First-principles data

Within r2SCAN on r2SCAN+rVV10 geometries, a C atom (in C6H6N; bonded to N and 2 C, and to Co of the surface) of the adsorbed product of the step aniline → NHPh* + H* (aniline dissociates at a bond to H) on clean (0001) surface of cobalt (coverage 1.19 per nm²) (remark: the product may have lower forms) is found to have a ground-state Bader charge of C of 0.35 e, a Bader charge of C with the core hole (hole charge included) of -0.85 e and a Bader electron gain ΔN of the adsorbate in response to core ionization (overestimates the transferred charge) of 0.89.
Within r2SCAN on r2SCAN+rVV10 geometries, a C atom (in C6H16N, which has no bond to the surface; bonded to 2 H, N and C; one of 3 alike) of reacted NEt3 (turned into C6H16N (with H from the slab, with no bond to the surface)) on Ru(0001), with a full layer of H in fcc hollows (coverage 0.99 per nm²) (remark: other products may be lower; the hole is probably overscreened in this small cell; a charge-transfer final state, so the main line may lie higher) is found to have a Bader charge of C with the core hole (hole charge included) of -0.78 e and a Bader electron gain ΔN of the adsorbate in response to core ionization (overestimates the transferred charge) of 0.53.
Within r2SCAN on r2SCAN+rVV10 geometries, a C atom (bonded to 3 H and C) of intact adsorbed Pt(MeCp)Me3 on bare (100) face of TiN (coverage 0.86 per nm²) (remark: partly dissociated, with a bond stretched by over 18%) is found to have a ground-state Bader charge of C of -0.03 e, a Bader charge of C with the core hole (hole charge included) of -1.16 e and a Bader electron gain ΔN of the adsorbate in response to core ionization (overestimates the transferred charge) of 0.43.
A C atom (in CH3; bonded to 3 H, and to Al of the surface) of reacted SiMe3F (split into C2H6FSi (on Al and O) and CH3 (on Al)) on bare α-Al2O3(0001) (coverage 0.73 per nm²) was studied in r2SCAN on r2SCAN+rVV10 geometries (remark: other products may be lower), where its ground-state Bader charge of C equals -0.71 e, its Bader charge of C with the core hole (hole charge included) equals -1.35 e and its Bader electron gain ΔN of the adsorbate in response to core ionization (overestimates the transferred charge) equals 0.15.